formula & system & method & remark & result \\
\hline
am-InGaZnO4 & O atom (bonded to 1 In and 3 Zn; 2.61 Å from the defect) at an O vacancy holding one H (charge -1; as H on metal; the missing O was bonded to 3 In; nearest metals In at 1.9 Å, In at 2.0 Å, In at 2.2 Å, Zn at 3.0 Å and In at 3.1 Å) & LAK on r²SCAN geometries & such values missed their lab check; a learned potential made the glass; it may ionize in a larger cell; metals trap two of the electrons, and in HSE06 such forms are almost never as stable as charge +1 & C_Q (e²qQ/h) of ¹⁷O -1.71 MHz \\
a-In–Ga–Zn–O with cation ratio In:Ga:Zn = 2:2:1 & O atom (bonded to 1 In and 2 Ga; 3.41 Å from the defect) at interstitial H (charge +1; as a hydroxyl; nearest metals Ga at 2.4 Å, In at 2.5 Å, Ga at 2.7 Å, Ga at 2.8 Å and In at 3.2 Å) & LAK on r²SCAN geometries & such values missed their lab check; a learned potential made the glass; the sign means little, as η is near 1 & C_Q (e²qQ/h) of ¹⁷O 3.82 MHz \\
am-Ga2O3 & O atom (bonded to 3 Ga; 3.67 Å from the defect) at interstitial H (charge -1; as a hydroxyl; nearest metals Ga at 2.4 Å, Ga at 2.6 Å, Ga at 2.7 Å, Ga at 2.8 Å and Ga at 2.9 Å) & r2SCAN meta-GGA & such values missed their lab check; a learned potential made the glass; metals trap two of the electrons, and in HSE06 such forms are almost never as stable as charge +1; includes a lasting rearrangement of the glass & C_Q (e²qQ/h) of ¹⁷O 5.05 MHz; ηQ 0.70 \\
amorphous indium-gallium oxide (2:1 In:Ga) & O atom (bonded to 2 In and 1 Ga at 1.90 to 2.04 Å), pristine, quenched model 1 & HSE06 on r²SCAN geometries & such values missed their lab check; a learned potential made the glass & C_Q (e²qQ/h) of ¹⁷O 5.41 MHz \\
amorphous indium-zinc oxide (2:1 In:Zn) & O atom (bonded to 4 In; to 3 In without the defect; 3.34 Å from the defect) at interstitial H (charge -1; as H on metal; nearest metals In at 1.8 Å, In at 1.9 Å, Zn at 2.9 Å, In at 3.0 Å and Zn at 3.4 Å) & r2SCAN meta-GGA & such values missed their lab check; a learned potential made the glass; usually not the lowest form at this charge & C_Q (e²qQ/h) of ¹⁷O 2.17 MHz; ηQ 0.68 \\
am-In2O3 & O atom (bonded to 4 In; 3.66 Å from the defect) at an O vacancy holding one H (charge +1; as H on metal; the missing O was bonded to 3 In; nearest metals In at 1.6 Å, In at 2.2 Å, In at 2.4 Å, In at 3.1 Å and In at 3.8 Å) & LAK on r²SCAN geometries & such values missed their lab check; a learned potential made the glass; includes a lasting rearrangement of the glass & C_Q (e²qQ/h) of ¹⁷O 2.97 MHz \\
a-In–Ga–Zn–O with cation ratio In:Ga:Zn = 4:2:3 & O atom (bonded to 2 In and 1 Zn; 3.82 Å from the defect) at interstitial H (charge +1; as a hydroxyl; nearest metals Zn at 2.5 Å, In at 2.6 Å, Ga at 2.6 Å, In at 3.3 Å and Ga at 3.4 Å) & HSE06 on r²SCAN geometries & such values missed their lab check; a learned potential made the glass; includes a lasting rearrangement of the glass & C_Q (e²qQ/h) of ¹⁷O -3.72 MHz \\
a-In–Ga–Zn–O with cation ratio In:Ga:Zn = 3:1:1 & O atom (of a hydroxyl; neighbours In at 2.20 Å (which has 5 O), In at 2.21 Å (6 O), In at 2.38 Å (6 O); H at 1.009 Å; 1.01 Å from the defect) at interstitial H (charge +1; as a hydroxyl; nearest metals In at 2.6 Å, In at 2.6 Å, In at 2.8 Å, In at 2.9 Å and In at 3.1 Å) & HSE06 on r²SCAN geometries & such values missed their lab check; a learned potential made the glass & C_Q (e²qQ/h) of ¹⁷O -3.58 MHz; ηQ 0.53 \\
amorphous indium-zinc oxide (1:1 In:Zn) & O atom (bonded to 2 In and 2 Zn; 3.18 Å from the defect) at an O vacancy holding two H (charge +2; as one H on metal and a hydroxyl; the missing O was bonded to 2 In and 1 Zn; nearest metals Zn at 1.9 Å, In at 2.0 Å, In at 2.3 Å, In at 3.2 Å and In at 3.4 Å) & HSE06 on r²SCAN geometries & such values missed their lab check; a learned potential made the glass & C_Q (e²qQ/h) of ¹⁷O -2.26 MHz \\
a-In–Ga–Zn–O with cation ratio In:Ga:Zn = 2:1:1 & O atom (bonded to 2 In and 2 Zn; 2.71 Å from the defect) at interstitial H (charge -1; as a hydroxyl; nearest metals Zn at 2.5 Å, Ga at 2.8 Å, In at 2.8 Å, In at 3.0 Å and In at 3.0 Å) & r2SCAN meta-GGA & such values missed their lab check; a learned potential made the glass; it may ionize in a larger cell; metals trap two of the electrons, and in HSE06 such forms are almost never as stable as charge +1 & C_Q (e²qQ/h) of ¹⁷O -3.24 MHz; ηQ 0.39 \\
a-In–Ga–Zn–O with cation ratio In:Ga:Zn = 1:1:4 & O atom (bonded to 2 In, 1 Ga and 1 Zn; 2.72 Å from the defect) at interstitial H (charge -1; as H on metal; nearest metals Ga at 1.6 Å, Zn at 2.6 Å, Zn at 2.9 Å, Zn at 3.0 Å and Zn at 3.0 Å) & HSE06 on r²SCAN geometries & such values missed their lab check; a learned potential made the glass; usually not the lowest form at this charge & C_Q (e²qQ/h) of ¹⁷O -1.68 MHz \\
a-In–Ga–Zn–O with cation ratio In:Ga:Zn = 1:3:2 & O atom (bonded to 2 In and 1 Ga at 1.84 to 2.11 Å), pristine, quenched model 2 & r2SCAN meta-GGA & such values missed their lab check; a learned potential made the glass & C_Q (e²qQ/h) of ¹⁷O 5.26 MHz; ηQ 0.32 \\
amorphous In-Ga oxide (In:Ga = 3:1) & O atom (bonded to 2 In and 1 Ga; 3.86 Å from the defect) at an O vacancy holding two H (charge 0; as two H on metals; the missing O was bonded to 1 In and 2 Ga; nearest metals Ga at 1.8 Å, In at 2.2 Å, Ga at 2.5 Å, Ga at 2.9 Å and Ga at 3.5 Å) & r2SCAN meta-GGA & such values missed their lab check; a learned potential made the glass & C_Q (e²qQ/h) of ¹⁷O 4.83 MHz; ηQ 0.54 \\
a-In–Ga–Zn–O with cation ratio In:Ga:Zn = 3:1:2 & O atom (bonded to 1 In, 1 Ga and 1 Zn; 3.44 Å from the defect) at an O vacancy holding one H (charge -1; as H on metal; the missing O was bonded to 2 In and 2 Zn; nearest metals In at 1.3 Å, In at 1.7 Å, In at 2.8 Å, Zn at 3.8 Å and Ga at 3.8 Å) & r2SCAN meta-GGA & such values missed their lab check; a learned potential made the glass; metals trap two of the electrons, and in HSE06 such forms are almost never as stable as charge +1 & C_Q (e²qQ/h) of ¹⁷O 5.93 MHz; ηQ 0.77 \\
a-In–Ga–Zn–O with cation ratio In:Ga:Zn = 1:2:1 & O atom (bonded to 2 In, 1 Ga and 1 Zn; 2.93 Å from the defect) at an O vacancy (charge 0; the missing O was bonded to 1 In, 1 Ga and 1 Zn; nearest metals Ga at 1.6 Å, Zn at 1.8 Å, In at 2.0 Å, Zn at 3.4 Å and Ga at 3.5 Å) & r2SCAN meta-GGA & such values missed their lab check; a learned potential made the glass & C_Q (e²qQ/h) of ¹⁷O -2.60 MHz; ηQ 0.67 \\
a-In–Ga–Zn–O with cation ratio In:Ga:Zn = 5:1:6 & O atom (bonded to 2 In and 2 Zn; to 3 In and 1 Zn without the defect; 2.99 Å from the defect) at an O vacancy holding two H (charge +2; as one H on metal and a hydroxyl; the missing O was bonded to 1 In and 3 Zn; nearest metals Zn at 1.8 Å, In at 2.0 Å, Zn at 2.4 Å, Zn at 2.4 Å and In at 3.6 Å) & r2SCAN meta-GGA & such values missed their lab check; a learned potential made the glass; includes a lasting rearrangement of the glass & C_Q (e²qQ/h) of ¹⁷O -1.77 MHz; ηQ 0.43 \\
amorphous indium-zinc oxide (1:3 In:Zn) & O atom (neighbours Zn at 1.98 Å (which has 3 O), Zn at 1.98 Å (4 O), Zn at 2.00 Å (4 O), In at 2.13 Å (6 O); 3.24 Å from the defect) at interstitial H (charge -1; as H on metal; nearest metals Zn at 1.6 Å, Zn at 1.7 Å, Zn at 2.6 Å, Zn at 2.6 Å and Zn at 2.8 Å) & LAK on r²SCAN geometries & such values missed their lab check; a learned potential made the glass; usually not the lowest form at this charge; includes a lasting rearrangement of the glass & C_Q (e²qQ/h) of ¹⁷O -1.35 MHz; ηQ 0.79 \\
amorphous In-Ga-Zn oxide (In:Ga:Zn = 10:1:1) & O atom (bonded to 2 In and 1 Zn at 2.01 to 2.17 Å), defect-free, quenched sample 2 & LAK on r²SCAN geometries & such values missed their lab check; a learned potential made the glass & C_Q (e²qQ/h) of ¹⁷O 2.94 MHz \\
a-In–Ga–Zn–O with cation ratio In:Ga:Zn = 1:1:2 & O atom (bonded to 1 In, 1 Ga and 2 Zn at 1.95 to 2.16 Å), pristine, quenched model 2 & LAK on r²SCAN geometries & such values missed their lab check; a learned potential made the glass & C_Q (e²qQ/h) of ¹⁷O -2.13 MHz \\
amorphous indium-zinc oxide (5:1 In:Zn) & O atom (bonded to 4 In; 3.53 Å from the defect) at an O vacancy holding one H (charge +1; as H on metal; the missing O was bonded to 3 In; nearest metals In at 2.1 Å, In at 2.3 Å, In at 2.5 Å, In at 3.1 Å and In at 3.2 Å) & LAK on r²SCAN geometries & such values missed their lab check; a learned potential made the glass & C_Q (e²qQ/h) of ¹⁷O 2.86 MHz \\
amorphous indium-gallium oxide (1:1 In:Ga) & O atom (bonded to 1 In and 2 Ga; 2.71 Å from the defect) at an O vacancy holding one H (charge +1; as H on metal; the missing O was bonded to 1 In and 2 Ga; nearest metals Ga at 1.7 Å, In at 2.2 Å, Ga at 2.8 Å, In at 3.4 Å and Ga at 3.6 Å) & HSE06 on r²SCAN geometries & such values missed their lab check; a learned potential made the glass; includes a lasting rearrangement of the glass & C_Q (e²qQ/h) of ¹⁷O 4.80 MHz \\